Calculated properties

Ga2PN (Cm, no. 8) by DFT (LDA) -> ΔE_mix vs. P63mc GaN and P63mc GaP 234.4 meV per atom